amorphous SiO2 surface bearing 4.1 OH groups per nm², pyridine adsorbed, 1.45 nm² cell by transition-state theory on optB88-vdW//r2SCAN+rVV10 (remark: not checked against measurements; one patch of a glass that a learned potential made; the slab has a lower form) -> Arrhenius Ea for molecular desorption at 250 °C 1.23 eV, lg(k_des/s⁻¹), molecular desorption, T = 150 °C 2.1, lg(k_des/s⁻¹), molecular desorption, T = 250 °C 4.9, lg(k_des/s⁻¹), molecular desorption, T = 350 °C 6.8, lg(k_des/s⁻¹), molecular desorption, T = 450 °C 8.1